Formula  System  Method  Remark  Passivation reaction energy referenced to H2 molecules, with the Fermi level at mid-gap of amorphous La2O3 (negative = exothermic) [eV]
oxygen-vacancy–hydrogen complex near the interface of an amorphous La2O3 film on amorphous SiO2  0.3 Å into the amorphous SiO2 from interface 1  r2SCAN  one site in one model; not checked against measurements  -1.40